L12 Rh3Ta [Pm-3m]
functional: B3LYP
magnetic moment: 0.0 μB/atom